Calculated properties

Hf0.5Zr0.5O2 in the polar orthorhombic phase (space group Pca2_1, No. 29) with uncompensated V_O on 1.56% of O sites, (111)-oriented film at 0% biaxial strain, single Hf16Zr16O63 special quasirandom structure / r²SCAN+rVV10 / average Bader charge per Zr atom 2.62 e